DFT results

Calculations on gaseous Mo(EtCp)(CO)2(NO)⁺ (doublet, cation of: dicarbonyl(ethylcyclopentadienyl)(nitrosyl)molybdenum) with ωB97X-D3(BJ) yield a zero-point vibrational energy of 4.547 eV. Calculations on the reaction [C2H3O2]* + MoO2Cl2 → Cl* + [C2H3O2]MoO2Cl* at a full inhibitor layer of acetic acid (bound by AcOH → C2H3O2* + ½ H2; 7.6 per nm²) on bare Ru(0001) (1.57 nm² cell, gas at 10 Pa) with transition-state theory on r2SCAN+rVV10 (remark: not checked against measurements; a lower path may exist; an unconfirmed saddle; the adsorbed precursor is ionized, so this holds only at about one per cell; the product can fall back, so it assumes a further step that takes 1 s; with estimated vibrations) yield a log10 of the site-normalized net reaction rate in s⁻¹ at 250 °C, with competing channels neglected of -17.0, a log10 of the site-normalized net reaction rate in s⁻¹ at 400 °C, with competing channels neglected of -16.2 and a log10 of the site-normalized net reaction rate in s⁻¹ at 550 °C, with competing channels neglected of -15.7. Calculations on a single H substituting for one O in amorphous In–Zn oxide of composition In:Zn = 1:5 (Zn–H–Zn bridge in charge state -1, bonds of 1.71 and 1.76 Å, min. H···O separation 2.90 Å) with r²SCAN (remark: a learned potential made the glass; this method's wavenumbers just missed their lab check) yield a top harmonic frequency among the H vibrations of 1343 cm^-1 and a Q_B(H) of -0.47 e. Calculations on Al-substituted m-phase HfO2 (P21/c) with an Al cation fraction of 18.8% and a compensating O-vacancy fraction of 4.69% (no applied stress, one SQS realization with cell contents Hf26Al6O61) with r2SCAN+rVV10 (remark: not checked against measurements) yield a calculated band gap (counting any defect levels) of 4.4 eV. With RPBE//r2SCAN+rVV10, we obtain for O-covered W(110) at a coverage of 4.7 O atoms/nm², starting from the clean surface (lateral cell area of 0.85 nm²) (remark: r2SCAN+rVV10 missed its lab check on level shifts) a φ of 4.67 eV and a modification-induced work function change, ΔΦ of 0.03 eV. With LDA on r2SCAN+rVV10 geometries, we obtain for the CoSi2(001)/Pca2_1-Hf0.5Zr0.5O2(001)/CoSi2(001) junction in short circuit with Si termination of both electrodes (abrupt-interface monodomain model, ordered alloy, film thickness of 8 cation sheets, CoSi2 in the fluorite structure epitaxially strained to the film, P vs. cubic fluorite) (remark: the same calculation in r2SCAN+rVV10 missed its lab check; the electrode is strained by up to 5.1%; includes any change in the interface's bonding) a change in electron barrier height on polarisation reversal (pointing away from the electrode minus towards it) of 0.07 eV. Calculations on Cu_5 cluster on the clean TiN(100) surface (putative global minimum, unreacted with the surface) with RPBE (remark: the same calculation in r2SCAN+rVV10 missed its lab check) yield a per-atom dissociation energy of the supported cluster into isolated adatoms of 0.77 eV, a dissociation energy for loss of one atom as an isolated adatom of 1.24 eV, a formation energy per metal atom (reference: bulk metal) of 0.97 eV, a per-atom atomisation energy of the adsorbed cluster into gas-phase atoms, leaving the clean slab of 2.06 eV and an energy required to break up into separate 3- and 2-atom clusters on the surface of 1.56 eV. With r2SCAN-D4//ωB97X-D3(BJ), we obtain for the gas-phase dissociative ionization e⁻ + C3H6 → C2H3 + CH3⁺ + 2 e⁻ (parent molecule: propene) a minimum energy thermochemically required for the reaction at 0 K of 14.10 eV. With harmonic transition-state theory on optB88-vdW//rev-vdW-DF2, we obtain for RhCl(CO)2* + H* -> Rh(CO)2* + HCl* on Al/Rh-terminated RhAl (110) (remark: the same calculation in rev-vdW-DF2 missed its lab check on barriers; only an estimate, as no saddle converged) a log10 of the forward rate constant in site⁻¹ s⁻¹ at 200 °C and unit coverages of -3.9, a log10 of the forward rate constant in site⁻¹ s⁻¹ at 300 °C and unit coverages of -0.7, a log10 of the forward rate constant in site⁻¹ s⁻¹ at 400 °C and unit coverages of 1.5 and a log10 k_b (s⁻¹ per site, unit coverages) at 300 °C of 3.7. With B2GP-PLYP-D3(BJ)//ωB97X-D3(BJ), we obtain for the gas-phase ion-pair formation e⁻ + ZrCl3(OiPr) → ZrCl3⁻ + OiPr⁺ (rearranged) + e⁻ (remark: not checked against measurements; a ground state's spin is unsure; spin-contaminated) a minimum energy thermochemically required for the reaction at 0 K of 9.55 eV. With HSE06 on r2SCAN geometries, we obtain for a Zn atom (bonded to 4 O; 3.29 Å from the defect) at interstitial H (charge -1; as a hydroxyl; nearest metals In at 2.5 Å, In at 2.6 Å, In at 2.8 Å, Zn at 2.8 Å and Ga at 3.0 Å) in amorphous indium gallium zinc oxide with an atomic ratio of In:Ga:Zn = 1:1:2 (remark: such values missed their lab check; a learned potential made the glass; metals trap two of the electrons, and in HSE06 such forms are almost never as stable as charge +1; includes a lasting rearrangement of the glass; the sign means little, as η is near 1) a C_Q(⁶⁷Zn) of -43.8 MHz. With r2SCAN-D4//ωB97X-D3(BJ), we obtain for the reactant complex of the gas-phase addition MoO2Br2 + NH3 → Mo(NH2O)(OH)Br2 (singlet) (remark: not checked against measurements) an enthalpy change from the free reactants at 298 K of -63.7 kJ mol⁻¹. Calculations on a 3-layer stack of H-MoTe2 in AbA BcB CbC stacking (site order: bottom to top, uppercase = anion) with r2SCAN+rVV10 (remark: not checked against measurements) yield a VBM at Γ relative to the vacuum level above of -5.021 eV, a VBM weight on layer 1 from the bottom of 14 %, a VBM weight on layer 2 from the bottom of 60 %, a VBM weight on layer 3 from the bottom of 26 %, a CBM energy at 0.60 of the distance from Γ to K, referenced to the top-surface vacuum level of -3.963 eV and a layer-resolved CBM weight (layer 1, numbered bottom to top) of 29 %. Calculations on ion-pair production in the gas phase (e + WF(NH2) → W(NH2)⁺ + F⁻ + e) with ωB97M-V//ωB97X-D3(BJ) (remark: not checked against measurements; a ground state's spin is unsure) yield a minimum energy thermochemically required for the reaction at 0 K of 9.77 eV. With transition-state theory on optB88-vdW//r2SCAN+rVV10 (no better than guessing on published processes), we obtain for the initial uptake of (1-ethyl-1,4-cyclohexadiene)(ethylbenzene)ruthenium after the inhibitor bis(dimethylamino)dimethylsilane (100 Pa; a full layer wherever it stays) on bare Ru(0001) versus amorphous SiO2 with 4.1 OH per nm² (precursor at 10 Pa) (remark: r2SCAN+rVV10 missed its lab check on sticking probabilities; first steps on ideal surfaces, not a film's selectivity; one patch of a glass that a learned potential made; the reference surface relaxed to a lower form; the slab has a lower form; this approach missed its lab check on selectivity; uptake on Ru(0001) is rough; uptake on SiO2 is rough) a decadic logarithm of the uptake rate ratio r(Ru(0001))/r(SiO2) at 150 °C of 0.8, a decadic logarithm of the uptake rate ratio r(Ru(0001))/r(SiO2) at 250 °C of 1.0 and a decadic logarithm of the uptake rate ratio r(Ru(0001))/r(SiO2) at 350 °C of 1.1. With rev-vdW-DF2, we obtain for Mo/N-terminated β-Mo2N(001) with adsorbed HCN a change in zero-point vibrational energy (ZPVE) upon adsorption of 0.02 eV, a net Bader charge of the adsorbate of -1.18 e, a ΔΦ upon adsorption (1 adsorbate per 1.08 nm²) of 0.17 eV and a highest harmonic vibrational frequency of the adsorbate of 2687 cm^-1. With ωB97X-D3(BJ), we obtain for gaseous Ni(EtCp)⁻ (triplet, anion of: (ethylcyclopentadienyl)nickel) (remark: a ground state's spin is unsure) a shortest Ni–C bond length (central atom to ligand) of 2.196 Å and a longest Ni(center)–C(ligand) distance of 2.442 Å. With optB88-vdW//r2SCAN+rVV10, we obtain for MoO2Cl2 adsorbed on a full inhibitor layer of trimethoxy(propyl)silane (bound by Si(nPr)(OMe)3 + H* → SiC5H13O2* + CH4O; 2.5 per nm²) on amorphous HfO2 with 6.7×10¹⁴ OH/cm² (lateral cell area: 1.19 nm²) (remark: not checked against measurements; one patch of a glass that a learned potential made) a molecular E_ads, negative for exothermic adsorption of -0.52 eV. With r2SCAN-D4//ωB97X-D3(BJ), we obtain for gaseous RhBr(CO)3 (name: bromotricarbonylrhodium) (remark: not checked against measurements) a vertical ionization potential of 9.11 eV, an adiabatic ionisation energy of 8.97 eV, a vertical electron affinity (VEA) of 1.36 eV, an EA_ad of 1.91 eV and an anion vertical electron detachment energy (VEDE) of 2.66 eV. Calculations on cleavage on the (01-12) plane of Be [P63/mmc] (cut between atomic planes 0.44 Å apart) with r²SCAN yield an unrelaxed separation energy at an opening displacement of 0.15 Å of 0.166 J/m², an unrelaxed separation energy at an opening displacement of 0.3 Å of 0.573 J/m², an unrelaxed separation energy at an opening displacement of 0.45 Å of 1.114 J/m², an unrelaxed separation energy at an opening displacement of 0.6 Å of 1.709 J/m², an unrelaxed separation energy at an opening displacement of 0.8 Å of 2.495 J/m² and an unrelaxed separation energy at an opening displacement of 1.05 Å of 3.295 J/m². With r2SCAN+rVV10, we obtain for wurtzite GaN alloyed with La at 4.17% of the cation sites (no applied stress, one SQS realization with cell contents Ga46La2N48) (remark: this method missed its lab check) an ε_∞,⊥ of 5.61 and an ε_∞,∥ of 5.75. Calculations on Bi at a substitutional site (Bi(Si)) in diamond cubic Si [No. 227] (q = +1, n_def = 1 × 10²⁰ cm⁻³, no scattering by free carriers) with HSE06 (partly with r2SCAN force constants) + T-matrix and Boltzmann transport (remark: the same calculation in r2SCAN missed its lab check on dopants that give free carriers; from a small supercell, whose images affect the defect strongly) yield a mean phonon-defect scattering rate τ⁻¹ at 1 THz from the force-constant perturbation V_K alone of 0.0089 ns⁻¹, a mean phonon-defect scattering rate τ⁻¹ at 1.5 THz from the force-constant perturbation V_K alone of 0.052 ns⁻¹, a mean phonon-defect scattering rate τ⁻¹ at 2 THz from the force-constant perturbation V_K alone of 0.21 ns⁻¹, a mean phonon-defect scattering rate τ⁻¹ at 3 THz from the force-constant perturbation V_K alone of 3.2 ns⁻¹, a mean phonon-defect scattering rate τ⁻¹ at 4 THz from the force-constant perturbation V_K alone of 45 ns⁻¹ and a mean phonon-defect scattering rate τ⁻¹ at 6 THz from the force-constant perturbation V_K alone of 27 ns⁻¹. With ωB97M-V//PBE0-D3(BJ), we obtain for the gas-phase reaction CoCp(C4H6) → CoCp + butadiene (C4H6: butadiene) (remark: not checked against measurements; unsure, as CCSD(T) disagrees) a BDE_298 of 216.7 kJ mol⁻¹, a reaction Gibbs free energy at 298 K and 1 bar of 159 kJ mol⁻¹, a reaction Gibbs free energy at 500 K and 1 bar of 118 kJ mol⁻¹ and a reaction Gibbs free energy at 700 K and 1 bar of 78 kJ mol⁻¹. With ωB97M-V//ωB97X-D3(BJ), we obtain for the Be⁺ + F + 2e⁻ channel of gas-phase BeF electron ionization (remark: not checked against measurements; unsure, as CCSD(T) disagrees) a minimum energy thermochemically required for the reaction at 0 K of 14.71 eV. Calculations on the gas-phase reaction HN(CH3)2 + Si(OCH3)(OSiH3)3 → Si(OH)(OSiH3)3 + N(CH3)3 (second reactant: a molecular model of a methoxy group; surface modeled: silica) with ωB97X-D3(BJ) yield a Δ_rS(298 K, 1 bar) of -17.7 J/(mol K) and a ΔZPE_rxn of -1.9 kJ mol⁻¹. With PBEsol, we obtain for brookite TiO2 with 2 Ca for Ti and 2 O vacancies in 8 formula units (most stable configuration found, fully relaxed cell) (remark: the same calculation in r2SCAN+rVV10 missed its lab check; the rutile cell is probably only metastable; the rutile cell is partly reconstructed; the brookite cell is probably only metastable; the brookite cell is partly reconstructed; these methods wrongly put other TiO2 phases below rutile; the brookite cell's phonons weren't tested) a total energy with respect to the rutile phase of -121.6 meV per formula unit. Calculations on indium substituting for aluminum near the interface of amorphous Al2O3 on amorphous InGaZnO4 (layer: amorphous Al2O3, distance from interface 1: 1.4 Å, bonded atoms: 4 O) with r²SCAN (remark: one site in one model; shallow levels aren't counted) yield a most stable charge state over the full E_F range of the a-InGaZnO4 bandgap of 0.00 e. Calculations on F interstitial in an amorphous In-Ga mixed oxide (In:Ga = 1:1 by moles of metal) (site where it relaxes to a fluoride ion in charge state -1, F coordinated to two Ga atoms at 1.96 and 1.96 Å, E_F at the CBM, relative to ½F2) with HSE06 (remark: a learned potential made the glass; not checked against measurements; one site in one model) yield a formation energy in charge state -1 of -2.67 eV. Calculations on the gas-phase reaction Bi(CF3)Cl2 → BiCl2 + CF3 with ωB97M-V//PBE0-D3(BJ) (remark: not checked against measurements) yield a BDE_298 of 186.2 kJ mol⁻¹, a reaction Gibbs free energy at 298 K and 1 bar of 135 kJ mol⁻¹, a reaction Gibbs free energy at 500 K and 1 bar of 98 kJ mol⁻¹ and a reaction Gibbs free energy at 700 K and 1 bar of 63 kJ mol⁻¹. Calculations on wurtzite AlN alloyed with La at 16.7% of the cation sites (biaxially strained (-2%) (0001) film, single Al40La8N48 SQS, coherent polarization reversal through the layered hexagonal phase) with HSE06 on r2SCAN+rVV10 geometries (remark: not checked against measurements) yield a polarisation switching barrier of 475.2 meV per formula unit. Calculations on the H-elimination step cyclo[C(CHCH)CHCHCHCH]* → cyclo[C(CCH)CHCHCHCH]* + H* on an Mo(110) slab with harmonic transition-state theory on rev-vdW-DF2 (remark: this method missed its lab check on barriers) yield a log10 of the forward rate constant in s⁻¹ at 200 °C of 8.0, a log10 of the forward rate constant in s⁻¹ at 300 °C of 8.9, a log10 of the forward rate constant in s⁻¹ at 400 °C of 9.5 and a log10 k_b (s⁻¹ per site, unit coverages) at 300 °C of 4.6. Calculations on the gas-phase protolysis NbCl5 + H2O2 → Nb(OOH)Cl4 + HCl with ωB97M-V//ωB97X-D3(BJ) yield an Eckart tunneling coefficient of the highest-lying transition state at 100 °C of 1.4, an Eckart tunneling coefficient of the highest-lying transition state at 200 °C of 1.2, an Eckart tunneling coefficient of the highest-lying transition state at 300 °C of 1.1 and an Eckart tunneling coefficient of the highest-lying transition state at 400 °C of 1.1.